crystal & space group & functional & result & lab value \\
\hline
BaBiPo2Te & P4/nmm & rev-vdW-DF2 & density 7.87 g/cm³; states at Fermi level 0.34 per eV per atom & - \\
rhombohedral gallium trifluoride & - & r²SCAN & density 4.56 g/cm³; energy above competing phases -1028 meV/atom; cohesive energy 4.27 eV/atom & density = 4.47 g/cm³ (trigonal, heated in F2 at 630 C), cohesive energy = 4.35 eV per atom (heats of formation) \\
NaZn2AlTe4 & I-4 & r²SCAN & density 4.60 g/cm³; energy above competing phases 66 meV/atom; cohesive energy 2.72 eV/atom & - \\
LaZnSn & P$\bar{6}$m2 & r²SCAN & density 6.76 g/cm³; energy above competing phases 44 meV/atom; states at Fermi level 0.56 per eV per atom & - \\
rubidium auride (RbAu) & I4$_1$/amd & r²SCAN & density 6.39 g/cm³; energy above competing phases 21 meV/atom; cohesive energy 2.39 eV/atom; states at Fermi level 0.39 per eV per atom & RbAu (CsCl type, Pm-3m): density = 6.78 g/cm³ \\
MgMnGe & P4/nmm & r2SCAN+rVV10 & density 4.85 g/cm³; energy above competing phases -28 meV/atom; cohesive energy 3.42 eV/atom; states at Fermi level 0.29 per eV per atom & - \\
Si$_3$P$_2$ & C2/m & r²SCAN & density 2.13 g/cm³; cohesive energy 4.27 eV/atom & - \\
Mg3SbN & P63/mmc & r2SCAN+rVV10 & density 3.92 g/cm³; energy above competing phases 166 meV/atom; cohesive energy 3.22 eV/atom; states at Fermi level 0.12 per eV per atom & - \\
SnI$_3$F & R3m & r2SCAN+rVV10 & density 4.57 g/cm³; cohesive energy 2.69 eV/atom & - \\
Sc$_2$Zr$_2$C$_3$ & Cmmm & r2SCAN+rVV10 & density 4.95 g/cm³; cohesive energy 7.04 eV/atom; states at Fermi level 0.356 per eV per atom & - \\
scandium tribromide (ScBr$_3$) & C2/m & r2SCAN+D4 & density 3.83 g/cm³ & ScBr3 (R-3): density = 3.91 g/cm³ (293 K) \\
LaFe$_2$Ge$_2$ & I4/mmm & r2SCAN+rVV10 & density 7.26 g/cm³; energy above competing phases 40 meV/atom; cohesive energy 4.89 eV/atom; states at Fermi level 0.53 per eV per atom & - \\
Fe$_3$Pt$_2$Cu & Cmmm & r2SCAN+rVV10 & density 13.13 g/cm³; energy above competing phases 33 meV/atom; cohesive energy 5.39 eV/atom; states at Fermi level 0.47 per eV per atom & - \\
MgV$_2$O$_5$(SO$_4$) & P4/nmm & r²SCAN & density 2.70 g/cm³; cohesive energy 5.29 eV/atom; states at Fermi level 0.16 per eV per atom & - \\
NaCa2N & P63/mmc & r²SCAN & density 1.81 g/cm³; energy above competing phases 7 meV/atom; cohesive energy 3.18 eV/atom; states at Fermi level 0.32 per eV per atom & - \\
Au$_2$Be & I4/mmm & r²SCAN & density 15.56 g/cm³; energy above competing phases -7 meV/atom; cohesive energy 3.64 eV/atom; states at Fermi level 0.24 per eV per atom & - \\